Calculated properties

We ran B2GP-PLYP-D3(BJ)//ωB97X-D3(BJ) on gaseous GeCl2Br2 (name: dibromodichlorogermane) (remark: not checked against measurements) and found that its adiabatic ionization potential is 10.48 eV, its vertical electron affinity EA_v is 0.98 eV, its EA (adiabatic) is 2.11 eV and its vertical electron detachment energy of the anion is 3.43 eV.
We ran r2SCAN-D4//ωB97X-D3(BJ) on gaseous AlMe2(CH2Ph) (name: (benzyl)dimethylaluminium) and found that its adiabatic ionization potential is 7.35 eV.